DFT results

With PBEsol, we obtain for PtNiGe2 in Pmn21 a ΔH_f of -0.43 eV per atom.